First-principles data

crystal, system, functional, remark, result
β-Si3N4(0001) slab terminated by 6.0 NH2 and 6.0 NH per square nanometer of surface, "Hf atom (in C9H24HfN3; bonded to 3 N, and to 2 N of the surface) of the adsorbed product of the step N-H* + Hf(NEtMe)4 → N-Hf(NEtMe)3* + HNEtMe, coverage 0.67 per nm²", r2SCAN ΔSCF on r2SCAN+rVV10 geometries, not checked against measurements; the product may have lower forms; less sure for a transition metal in a compound, Hf 4f7/2 binding energy shift relative to Hf bonded to 4 N in gas-phase Hf(NEtMe)4 -0.88 eV; initial-state part of the Hf 4f7/2 shift (relative to Hf bonded to 4 N in gaseous Hf(NEtMe)4) -0.05 eV; final-state (screening) part of the Hf 4f7/2 shift (relative to Hf bonded to 4 N in gaseous Hf(NEtMe)4) -0.83 eV
InGaZnO4 in the amorphous phase, "O atom (of a hydroxyl; neighbours Zn at 2.04 Å (which has 4 O), Zn at 2.09 Å (5 O), In at 2.15 Å (6 O); H at 0.987 Å; 0.99 Å from the defect) at interstitial H (charge +1; as a hydroxyl; nearest metals Zn at 2.4 Å, Zn at 2.5 Å, Zn at 2.6 Å, In at 2.7 Å and Zn at 2.9 Å)", r2SCAN with half a core hole, such values missed their lab check; a learned potential made the glass; includes a lasting rearrangement of the glass, "change in oxygen K-edge X-ray absorption onset energy from that of the same atom without the defect 2.15 eV; O K-edge XANES centroid shift (same atom, with defect minus without) 1.33 eV"
Cl dopant at the O site of amorphous Ga-Zn-O with cation ratio Ga:Zn = 1:5, "at an O site originally bonded to Ga at 1.84 Å, Zn at 1.96 Å, Zn at 2.06 Å, Zn at 2.15 Å, Fermi level at the conduction band minimum, against ½Cl2 and ½O2", HISS, "a learned potential made the glass; not checked against measurements; one site in one model; the ion has left its site, so it's more like an interstitial near a neutral vacancy", energy required to form the defect in charge state -1 1.86 eV
reaction Al(N(CH3)2)(EtCp)* → Al(N(CH3)2)* + (EtCp)* on Al/Co-terminated CoAl(110), -, optB88-vdW//rev-vdW-DF2, this method puts whole depositions too far uphill, reaction energy for separately adsorbed reactants and products -0.18 eV